Simulation summary

When triclinic GeCPH₆Cl₃ (space group P1) is calculated with r2SCAN+rVV10, the ΔE(VB1–VB2) is 1.41 eV. We ran r2SCAN+rVV10 on tetragonal RbTlGeI₄ (space group I4mm) and found that its ΔE(VB1–VB2) is 1.16 eV. When pyrochlore Y₂Ti₂O₇ is calculated with r²SCAN, the ΔE(VB1–VB2) is 0.00 eV. We ran r²SCAN on triclinic Y₇Ta₃O₁₈ (space group P1̄) and found that its ΔE(VB1–VB2) is 0.04 eV. When Na2NdSmS4 (space group P2/m) is calculated with r²SCAN, the ΔE(VB1–VB2) is 0.00 eV. When orthorhombic Ag₃SBr (space group Cmcm) is calculated with r²SCAN, the ΔE(VB1–VB2) is 0.02 eV. We ran r²SCAN on YbMgCdP2 (space group P3m1) and found that its ΔE(VB1–VB2) is 0.00 eV. When triclinic C₁₈H₁₄N₂O₄ (space group P1̄) is calculated with r2SCAN+rVV10, the ΔE(VB1–VB2) is 0.01 eV. We ran r²SCAN on Na2NiRh2Se6 (space group C2/m) and found that its ΔE(VB1–VB2) is 0.00 eV. We ran r2SCAN+rVV10 on C11H16O2 (space group P21) and found that its ΔE(VB1–VB2) is 0.00 eV. When rhombohedral NaDyS₂ (space group R3̄m) is calculated with r²SCAN, the ΔE(VB1–VB2) is 0.00 eV. When monoclinic Fr₂Zn₂S₃ (space group C2/m) is calculated with r2SCAN+rVV10, the ΔE(VB1–VB2) is 0.38 eV. We ran r2SCAN+rVV10 on monoclinic Ca₅MgSe₆ (space group C2/m) and found that its ΔE(VB1–VB2) is 0.00 eV. We ran r2SCAN+rVV10 on orthorhombic RbAgThS₃ (space group Cmcm) and found that its ΔE(VB1–VB2) is 0.00 eV. We ran r²SCAN on cubic TiFeIrAl (space group F4̄3m) and found that its ΔE(VB1–VB2) is 0.00 eV. When RbTlCdSe2 (space group C2/m) is calculated with r2SCAN+rVV10, the ΔE(VB1–VB2) is 0.40 eV. When trigonal AcCuSbH (space group P3m1) is calculated with r²SCAN, the ΔE(VB1–VB2) is 0.00 eV. When rhombohedral K₃CeSm₃S₈ (space group R3̄m) is calculated with r2SCAN+rVV10, the ΔE(VB1–VB2) is 0.00 eV. We ran r2SCAN+rVV10 on cubic Ba₄TiP₄ (space group P4̄3n) and found that its ΔE(VB1–VB2) is 0.00 eV. We ran r²SCAN on Na2RhF5 (space group Cmcm) and found that its ΔE(VB1–VB2) is 0.00 eV. When tetragonal Cs₃KPo₂ (space group P4̄m2) is calculated with r2SCAN+rVV10, the ΔE(VB1–VB2) is 0.03 eV. When antifluorite Li₂Se is calculated with r²SCAN, the ΔE(VB1–VB2) is 0.00 eV. We ran r2SCAN+rVV10 on triclinic C₁₀H₈N₂O (space group P1̄) and found that its ΔE(VB1–VB2) is 0.23 eV. When cubic Mg₃B₇O₁₃Br (space group F4̄3c) is calculated with r²SCAN, the ΔE(VB1–VB2) is 0.00 eV. When orthorhombic C₃H₁₀ClNO₃ (space group P2₁2₁2₁) is calculated with r2SCAN+rVV10, the ΔE(VB1–VB2) is 0.00 eV. We ran r²SCAN on trigonal PbCdF₆ (space group P3̄1c) and found that its ΔE(VB1–VB2) is 0.00 eV. When orthorhombic SrCa₃Sn₂ (space group Pmc2₁) is calculated with r²SCAN, the ΔE(VB1–VB2) is 0.22 eV. When trigonal NaVTeO₆ (space group P3̄1c) is calculated with r²SCAN, the ΔE(VB1–VB2) is 0.00 eV. When CsRb2AlF6 (space group R-3m) is calculated with r²SCAN, the ΔE(VB1–VB2) is 0.00 eV. We ran r2SCAN+rVV10 on trigonal Sc₃SeBr₇ (space group P3m1) and found that its ΔE(VB1–VB2) is 0.05 eV. When triclinic C₁₂H₁₁N₅O₆S (space group P1̄) is calculated with r2SCAN+rVV10, the ΔE(VB1–VB2) is 0.10 eV. We ran r2SCAN+rVV10 on orthorhombic Ba₃AlSb₃ (space group Cmce) and found that its ΔE(VB1–VB2) is 0.00 eV.